Relaxed structures from a DFT study of C on Ga's site at the Ga core of the Frank partial of vacancy type in GaAs (F-43m)

They can include metastable forms and reference structures, such as a clean host or a free molecule. Learned potentials proposed many of the starting structures, and made any amorphous part.

The defect in the dipole's cell (As308CGa307, net moment 1 μB), relaxed in r2SCAN:
616
Lattice="21.3215 -21.2769 -1.8854 20.0624 21.2769 1.9412 0 0 16.0337" pbc="T T T"
Ga 26.287 -11.041 0.031
As 26.291 -8.586 0.031
Ga 28.537 -7.609 0.01
As 21.69 -5.332 0.046
As 28.521 -5.208 0.006
Ga 23.986 -4.555 0.025
As 7.918 -4.185 0.04
Ga 10.28 -3.63 -0.026
Ga 3.358 -2.967 0.041
As 24.01 -2.126 -0.017
Ga 26.271 -1.291 -0.035
As 19.109 -18.356 0.105
Ga 21.494 -17.589 0.104
As 21.583 -15.127 0.081
Ga 23.94 -14.344 0.066
Ga 16.924 -14.142 0.09
As 23.969 -11.881 0.054
As 16.987 -11.671 0.079
Ga 19.335 -10.974 0.071
Ga 12.429 -10.427 0.087
As 19.368 -8.523 0.065
As 12.443 -7.969 0.097
Ga 21.69 -7.775 0.052
Ga 14.811 -7.408 0.065
As 33.026 -7.371 0.101
Ga 7.868 -6.657 0.053
Ga 35.264 -6.25 0.074
As 14.841 -4.974 0.064
Ga 17.186 -4.341 0.066
Ga 30.551 -3.836 0.07
As 35.268 -3.735 0.09
Ga 37.632 -2.862 0.082
As 17.226 -1.92 0.087
Ga 29.437 -1.698 0.051
Ga 19.535 -1.181 0.062
Ga 12.707 -0.604 0.095
As 3.501 -0.481 0.052
As 37.705 -0.367 0.072
Ga 14.952 2.111 0.216
As 12.598 1.729 0.868
Ga 9.47 7.584 1.798
As 27.632 -1.968 1.854
As 7.361 6.188 1.946
As 14.093 7.658 1.925
As 9.532 10.048 1.89
Ga 11.665 11.394 1.948
Ga 27.46 -14.282 2.042
As 27.476 -11.776 2.045
Ga 29.684 -10.595 2.026
As 29.768 -8.122 2.039
Ga 25.147 -7.771 2.036
As 25.14 -5.327 2.024
Ga 27.385 -4.375 1.979
As 4.509 -3.849 2.042
Ga 6.898 -3.178 2.042
Ga 22.973 -1.26 2.022
As 7.176 -0.662 2.03
Ga 4.817 0.31 2.03
As 22.98 1.169 2.03
Ga 25.287 1.95 1.996
As 4.97 2.814 2.019
Ga 7.375 3.607 2.024
As 25.298 4.354 2.013
As 18.536 4.514 2.045
Ga 27.656 4.872 2.04
Ga 20.826 5.292 2.026
As 34.626 6.456 2.029
As 27.729 7.316 2.019
As 20.846 7.731 1.997
Ga 30.102 7.839 2.012
Ga 23.162 8.465 2.002
Ga 16.341 8.581 1.967
As 30.122 10.298 2.006
As 23.19 10.909 1.99
As 16.31 11.022 1.958
Ga 25.532 11.582 1.997
Ga 18.617 11.857 1.972
As 25.567 14.033 1.987
As 18.642 14.312 1.967
Ga 20.981 15.093 1.977
As 21.05 17.553 1.972
As 22.683 -18.414 2.113
Ga 17.941 -17.507 2.108
As 25.121 -15.148 2.074
As 18.062 -15.028 2.093
Ga 20.423 -14.289 2.086
As 20.478 -11.826 2.074
As 13.544 -11.36 2.08
Ga 22.814 -11.053 2.06
Ga 15.896 -10.735 2.081
As 22.839 -8.597 2.053
As 15.919 -8.284 2.08
As 8.96 -7.586 2.064
Ga 18.266 -7.636 2.07
Ga 11.31 -6.98 2.072
Ga 31.834 -6.628 2.114
As 18.288 -5.199 2.071
As 11.324 -4.495 2.076
Ga 20.601 -4.465 2.054
Ga 13.733 -4.126 2.071
Ga 34.021 -2.93 2.085
As 20.67 -2.028 2.05
As 13.704 -1.729 2.08
Ga 16.081 -1.083 2.086
As 34.069 -0.342 2.084
Ga 38.953 0.442 2.069
As 16.252 1.31 2.094
Ga 18.52 2.084 2.061
As 32.105 3.312 2.089
Ga 34.492 3.952 2.057
Ga 13.991 5.262 2.125
As 31.753 -4.054 2.206
Ga 31.77 0.745 2.156
As 11.566 4.749 2.539
As 12.741 1.493 3.386
As 10.849 6.888 3.668
Ga 26.405 -1.219 3.851
Ga 12.897 8.283 3.904
As 12.897 10.716 3.926
Ga 26.289 -11.006 4.047
As 26.315 -8.534 4.044
Ga 28.549 -7.485 4.026
As 33.082 -7.46 4.029
As 28.571 -5.057 3.995
Ga 24.013 -4.531 4.024
Ga 3.358 -2.971 4.039
As 24.133 -2.102 4
As 3.507 -0.485 4.01
Ga 1.168 0.388 4.008
As 26.37 1.149 4.013
Ga 21.863 2.003 4.042
Ga 15.037 2.11 4.029
Ga 3.751 3.649 4.005
As 28.759 4.006 4.047
As 21.915 4.438 4.036
Ga 31.123 4.468 4.034
Ga 24.224 5.17 4.042
Ga 17.431 5.341 4.047
As 31.204 6.921 4.023
Ga 33.572 7.454 4.03
As 24.275 7.602 4.006
As 17.439 7.774 3.991
Ga 26.618 8.247 3.995
Ga 19.737 8.577 4.002
As 26.645 10.684 3.996
As 19.751 11.025 3.984
Ga 29.018 11.228 4.01
Ga 15.137 11.774 3.961
Ga 22.079 11.784 3.992
As 15.152 14.249 3.956
As 22.124 14.241 3.983
Ga 24.478 14.953 3.993
Ga 17.471 15.12 3.968
As 17.511 17.588 3.965
Ga 19.877 18.389 3.971
As 19.973 20.867 3.962
As 19.114 -18.353 4.117
Ga 21.499 -17.587 4.118
As 21.588 -15.121 4.094
Ga 23.944 -14.334 4.081
Ga 16.951 -14.113 4.094
As 23.975 -11.865 4.067
As 17.006 -11.648 4.084
Ga 19.351 -10.955 4.079
Ga 12.437 -10.412 4.069
As 19.384 -8.505 4.072
As 12.449 -7.955 4.053
Ga 21.707 -7.757 4.058
Ga 14.813 -7.384 4.09
Ga 7.86 -6.653 4.069
Ga 35.283 -6.261 4.072
As 21.715 -5.312 4.053
As 14.838 -4.945 4.098
Ga 17.189 -4.333 4.078
As 7.902 -4.178 4.072
As 35.288 -3.741 4.064
Ga 37.643 -2.864 4.079
As 17.253 -1.914 4.071
Ga 19.572 -1.178 4.059
Ga 12.705 -0.793 4.137
As 37.718 -0.368 4.073
Ga 35.364 0.487 4.079
As 19.562 1.253 4.089
As 8.553 2.608 4.052
As 35.626 3.018 4.054
As 15.165 4.506 4.088
Ga 10.269 -3.655 4.182
Ga 8.248 0.104 4.155
Ga 30.456 -3.455 4.317
As 30.396 0.09 4.283
Ga 11.025 3.09 4.251
As 10.351 -1.234 4.82
Ga 28.599 1.697 4.82
C 29.816 -1.68 5.167
As 27.787 -1.925 5.756
Ga 9.555 7.339 5.792
As 9.595 9.893 5.839
As 7.349 6.15 5.906
As 13.991 7.533 5.943
Ga 11.684 11.321 5.916
As 27.491 -11.792 6.038
Ga 29.709 -10.639 5.96
As 29.771 -8.155 6.008
Ga 25.158 -7.746 6.043
Ga 31.917 -6.813 6.035
As 25.153 -5.292 6.035
Ga 27.411 -4.368 5.982
Ga 23.038 -1.277 6.04
Ga 4.669 0.331 6.04
Ga 31.946 0.954 6.045
As 22.945 1.15 6.045
Ga 25.225 1.881 6.031
As 4.954 2.816 6.008
As 32.174 3.451 6.018
Ga 7.376 3.599 6.024
Ga 34.55 4.018 6.046
As 25.349 4.313 6.025
Ga 27.689 4.999 6.013
Ga 20.809 5.28 6.041
As 34.659 6.504 6.04
As 27.718 7.406 6.011
As 20.858 7.723 6.002
Ga 30.107 7.858 6.028
Ga 16.251 8.515 5.985
Ga 23.172 8.464 6.007
As 30.132 10.313 6.018
As 23.192 10.906 5.997
As 16.285 10.977 5.971
Ga 25.537 11.564 6.005
Ga 18.595 11.836 5.984
As 25.565 14.019 6
As 18.631 14.298 5.976
Ga 20.973 15.086 5.983
As 21.048 17.548 5.975
As 22.696 -18.412 6.126
Ga 17.94 -17.499 6.117
As 25.14 -15.148 6.081
As 18.066 -15.018 6.101
Ga 20.425 -14.28 6.095
Ga 27.495 -14.303 6.052
As 20.484 -11.815 6.083
As 13.542 -11.327 6.088
Ga 22.818 -11.038 6.07
Ga 15.902 -10.738 6.088
As 22.85 -8.579 6.062
As 15.929 -8.293 6.082
As 8.974 -7.592 6.071
Ga 18.273 -7.632 6.078
Ga 11.359 -7.107 6.085
As 18.298 -5.197 6.077
As 11.411 -4.678 6.09
Ga 20.613 -4.463 6.061
As 31.94 -4.34 6.074
Ga 13.745 -4.02 6.104
As 4.473 -3.864 6.052
Ga 6.838 -3.18 6.073
Ga 34.085 -2.982 6.081
As 20.706 -2.032 6.062
As 13.855 -1.575 6.143
Ga 16.205 -1.038 6.086
As 6.926 -0.647 6.091
As 34.117 -0.345 6.077
Ga 38.969 0.442 6.075
As 16.053 1.366 6.134
Ga 18.388 2.101 6.077
As 18.506 4.528 6.07
Ga 13.893 5.082 6.075
As 12.104 3.439 6.385
Ga 30.198 -1.674 7.16
As 10.381 -1.2 7.347
Ga 28.632 1.802 7.288
As 10.704 6.87 7.847
Ga 12.826 8.216 7.939
As 12.868 10.681 7.939
Ga 26.295 -11.021 8.046
As 26.305 -8.557 8.045
Ga 28.54 -7.541 8.021
As 28.507 -5.115 8.025
Ga 24.035 -4.511 8.048
Ga 10.279 -3.631 7.991
As 24.271 -2.086 8.011
Ga 26.631 -1.222 7.998
Ga 8.334 0.2 7.97
Ga 1.167 0.391 8.047
As 30.597 0.515 8.049
As 26.417 1.147 8.028
As 19.568 1.248 8.048
Ga 21.868 2.002 8.049
Ga 3.771 3.65 8.013
As 28.759 4.099 8.017
As 21.925 4.436 8.037
Ga 31.144 4.464 8.033
Ga 24.233 5.168 8.011
As 31.219 6.924 8.033
Ga 33.578 7.484 8.038
As 24.273 7.6 8.015
As 17.446 7.775 7.986
Ga 26.618 8.236 8.032
Ga 19.742 8.575 7.995
As 26.644 10.675 8.017
As 19.751 11.022 7.989
Ga 29.013 11.227 8.021
Ga 15.112 11.757 7.966
Ga 22.077 11.78 7.998
As 15.146 14.24 7.966
As 22.114 14.234 7.991
Ga 24.464 14.942 7.998
Ga 17.468 15.12 7.978
As 17.511 17.59 7.973
Ga 19.883 18.392 7.978
As 20.003 20.87 7.969
As 19.11 -18.35 8.123
Ga 21.496 -17.585 8.122
As 21.588 -15.121 8.098
Ga 23.945 -14.335 8.083
Ga 16.95 -14.111 8.105
As 23.977 -11.869 8.07
As 17.007 -11.644 8.095
Ga 19.353 -10.951 8.087
Ga 12.433 -10.419 8.105
As 19.39 -8.499 8.081
As 12.448 -7.963 8.114
Ga 21.715 -7.748 8.068
Ga 14.816 -7.4 8.081
As 33.074 -7.448 8.07
Ga 7.868 -6.659 8.071
Ga 35.282 -6.265 8.086
As 21.733 -5.3 8.062
As 14.849 -4.968 8.081
Ga 17.194 -4.333 8.082
As 7.916 -4.187 8.058
Ga 30.589 -3.845 8.081
As 35.299 -3.741 8.095
Ga 3.358 -2.968 8.058
Ga 37.652 -2.859 8.093
As 17.255 -1.914 8.099
Ga 19.575 -1.184 8.067
Ga 12.7 -0.602 8.111
As 3.502 -0.481 8.069
As 37.723 -0.364 8.082
Ga 35.371 0.499 8.07
As 8.585 2.818 8.051
As 35.623 3.033 8.055
As 15.106 4.522 8.119
Ga 17.385 5.345 8.079
Ga 14.948 2.117 8.232
Ga 10.726 4.36 8.163
As 12.593 1.732 8.885
Ga 9.47 7.581 9.804
As 14.088 7.664 9.945
As 9.532 10.043 9.892
Ga 11.688 11.342 9.945
Ga 29.683 -10.604 10.028
As 29.753 -8.136 10.043
As 20.724 -2.024 10.047
Ga 23.052 -1.265 10.005
As 7.175 -0.662 10.047
Ga 4.816 0.31 10.047
As 22.996 1.163 10.049
As 4.97 2.814 10.035
Ga 7.375 3.606 10.04
As 25.31 4.335 10.033
Ga 27.658 4.895 10.039
Ga 20.825 5.293 10.037
As 7.361 6.188 9.959
As 34.657 6.504 10.043
As 27.731 7.332 10.028
As 20.846 7.732 10.012
Ga 30.108 7.842 10.039
Ga 23.163 8.464 10.014
Ga 16.338 8.582 9.985
As 30.127 10.301 10.027
As 23.19 10.908 10.005
As 16.308 11.022 9.976
Ga 25.533 11.58 10.011
Ga 18.615 11.858 9.99
As 25.566 14.031 10.004
As 18.641 14.313 9.985
Ga 20.981 15.094 9.994
As 21.05 17.554 9.989
As 22.681 -18.414 10.132
Ga 17.939 -17.503 10.127
As 25.12 -15.15 10.09
As 18.064 -15.024 10.109
Ga 20.424 -14.287 10.103
Ga 27.46 -14.286 10.055
As 20.48 -11.823 10.091
As 27.475 -11.781 10.058
As 13.547 -11.356 10.098
Ga 22.815 -11.052 10.076
Ga 15.9 -10.731 10.098
As 22.841 -8.595 10.071
As 15.924 -8.279 10.095
Ga 25.148 -7.771 10.055
As 8.961 -7.589 10.083
Ga 18.272 -7.631 10.085
Ga 11.31 -6.981 10.089
Ga 31.884 -6.765 10.072
As 25.142 -5.325 10.055
As 18.3 -5.193 10.084
As 11.324 -4.496 10.092
Ga 20.616 -4.459 10.065
Ga 27.392 -4.382 10.067
As 31.88 -4.244 10.096
Ga 13.732 -4.124 10.086
As 4.508 -3.85 10.06
Ga 6.896 -3.179 10.059
Ga 34.067 -2.94 10.088
As 27.676 -1.973 10.128
As 13.703 -1.728 10.089
Ga 16.079 -1.08 10.086
As 34.096 -0.321 10.079
Ga 38.959 0.447 10.084
Ga 31.91 0.958 10.071
As 16.249 1.314 10.107
Ga 25.308 1.924 10.053
Ga 18.517 2.087 10.07
As 32.164 3.45 10.056
Ga 34.545 4.016 10.057
As 18.534 4.517 10.058
Ga 13.988 5.268 10.145
As 11.564 4.75 10.557
As 12.738 1.496 11.402
As 10.846 6.891 11.682
Ga 29.488 -1.7 11.924
Ga 12.895 8.284 11.932
Ga 26.302 -1.283 12.027
Ga 19.559 -1.176 12.036
As 3.505 -0.485 12.028
Ga 1.166 0.388 12.026
Ga 15.033 2.114 12.043
Ga 3.75 3.648 12.021
As 21.914 4.44 12.045
Ga 24.223 5.175 12.049
As 31.211 6.907 12.049
As 24.274 7.606 12.018
As 17.436 7.775 12.009
Ga 26.617 8.249 12.011
Ga 19.735 8.577 12.018
As 12.892 10.718 11.956
As 26.646 10.685 12.013
As 19.749 11.025 12.001
Ga 29.021 11.224 12.031
Ga 15.136 11.77 11.981
Ga 22.077 11.785 12.007
As 15.153 14.245 11.979
As 22.122 14.241 12.001
Ga 24.477 14.951 12.01
Ga 17.472 15.121 11.989
As 17.513 17.59 11.985
Ga 19.879 18.39 11.99
As 19.976 20.868 11.979
As 19.104 -18.356 12.137
Ga 21.492 -17.593 12.137
As 21.58 -15.13 12.112
Ga 23.936 -14.348 12.099
Ga 16.939 -14.127 12.111
As 23.961 -11.884 12.084
As 16.997 -11.661 12.1
Ga 19.343 -10.966 12.095
Ga 26.275 -11.042 12.065
Ga 12.436 -10.418 12.088
As 26.281 -8.584 12.063
As 19.374 -8.517 12.089
As 12.447 -7.96 12.07
Ga 21.697 -7.771 12.077
Ga 28.514 -7.584 12.051
Ga 14.812 -7.388 12.106
As 33.07 -7.448 12.077
Ga 7.861 -6.653 12.085
Ga 35.281 -6.263 12.092
As 21.7 -5.328 12.073
As 28.504 -5.192 12.059
As 14.836 -4.949 12.111
Ga 23.999 -4.556 12.061
Ga 17.187 -4.336 12.088
As 7.902 -4.178 12.088
Ga 30.556 -3.864 12.11
As 35.289 -3.74 12.09
Ga 3.357 -2.971 12.057
Ga 37.646 -2.86 12.099
As 24.041 -2.126 12.069
As 17.243 -1.916 12.065
Ga 12.706 -0.792 12.15
As 37.72 -0.364 12.089
As 30.556 0.459 12.069
Ga 35.372 0.503 12.078
As 26.388 1.109 12.067
As 19.555 1.254 12.096
Ga 21.855 2.005 12.05
As 8.553 2.608 12.068
As 35.62 3.033 12.068
As 28.737 4.072 12.065
Ga 31.123 4.445 12.073
As 15.162 4.51 12.108
Ga 17.429 5.341 12.062
Ga 33.575 7.458 12.051
Ga 10.269 -3.655 12.198
Ga 8.248 0.104 12.171
Ga 11.024 3.093 12.272
As 10.352 -1.235 12.835
Ga 28.612 1.773 12.82
Ga 9.554 7.338 13.806
As 9.594 9.891 13.849
As 7.348 6.148 13.922
Ga 29.717 -10.665 13.981
As 29.773 -8.191 14.027
As 27.719 -1.952 14.021
Ga 22.893 -1.266 14.04
Ga 25.209 1.899 14.041
As 4.953 2.815 14.024
Ga 7.375 3.597 14.04
As 25.333 4.327 14.039
Ga 27.669 5.021 14.043
As 27.714 7.423 14.037
As 13.987 7.539 13.972
As 20.858 7.723 14.016
Ga 16.25 8.515 14.005
Ga 23.171 8.468 14.02
As 30.133 10.299 14.039
As 23.191 10.909 14.012
As 16.281 10.977 13.994
Ga 11.68 11.326 13.954
Ga 25.538 11.563 14.023
Ga 18.593 11.836 14.003
As 25.566 14.019 14.017
As 18.628 14.298 13.997
Ga 20.972 15.085 14.002
As 21.046 17.548 13.996
As 22.694 -18.415 14.143
Ga 17.926 -17.508 14.138
As 25.138 -15.154 14.099
As 18.053 -15.029 14.12
Ga 20.414 -14.291 14.113
Ga 27.494 -14.312 14.07
As 20.473 -11.828 14.101
As 27.49 -11.806 14.057
As 13.528 -11.351 14.106
Ga 22.808 -11.054 14.088
Ga 15.889 -10.757 14.105
As 22.836 -8.597 14.082
As 15.915 -8.31 14.099
Ga 25.144 -7.769 14.067
As 8.974 -7.593 14.086
Ga 18.259 -7.648 14.094
Ga 11.359 -7.109 14.101
Ga 31.881 -6.772 14.078
As 25.145 -5.321 14.064
As 18.276 -5.213 14.092
As 11.41 -4.679 14.105
Ga 20.589 -4.477 14.075
Ga 27.402 -4.376 14.055
As 31.89 -4.244 14.109
Ga 13.745 -4.023 14.118
As 4.473 -3.864 14.069
Ga 6.839 -3.179 14.09
Ga 34.085 -2.953 14.099
As 20.601 -2.042 14.067
Ga 16.205 -1.04 14.093
As 6.927 -0.646 14.108
As 34.134 -0.353 14.089
Ga 4.669 0.33 14.057
Ga 38.96 0.441 14.098
Ga 31.931 0.832 14.088
As 22.925 1.159 14.054
As 16.051 1.363 14.146
Ga 18.384 2.099 14.089
As 32.148 3.373 14.07
Ga 34.519 3.994 14.072
As 18.506 4.526 14.084
Ga 13.892 5.087 14.097
Ga 20.809 5.28 14.053
As 34.645 6.484 14.058
Ga 30.112 7.837 14.055
As 13.856 -1.578 14.154
As 12.104 3.44 14.406
Ga 28.587 1.773 15.299
As 10.385 -1.199 15.363
As 10.699 6.881 15.867
Ga 8.337 0.201 15.987
As 26.362 1.105 16.022
Ga 3.77 3.646 16.03
As 28.719 4.073 16.036
Ga 24.224 5.183 16.025
As 24.269 7.611 16.031
As 17.449 7.772 16.003
Ga 12.819 8.23 15.968
Ga 19.745 8.572 16.012
As 12.854 10.702 15.982
As 26.643 10.677 16.039
As 19.752 11.02 16.006
Ga 29.013 11.226 16.035
Ga 15.107 11.762 15.988
Ga 22.078 11.779 16.015
As 15.136 14.245 15.992
As 22.115 14.234 16.008
Ga 24.465 14.942 16.014
Ga 17.461 15.121 15.998
As 17.503 17.592 15.997
Ga 19.879 18.392 15.999
As 19.996 20.87 15.988
Ga 1.164 0.388 16.065
As 30.514 0.45 16.082
Ga 35.348 0.498 16.106
As 19.557 1.249 16.064
Ga 21.855 2.007 16.063
As 8.585 2.821 16.069
As 35.605 3.021 16.081
As 21.919 4.441 16.054
Ga 31.114 4.387 16.086
As 15.11 4.516 16.135
Ga 17.389 5.341 16.096
As 31.206 6.868 16.061
Ga 33.56 7.454 16.059
Ga 26.616 8.237 16.061
Ga 10.724 4.368 16.179
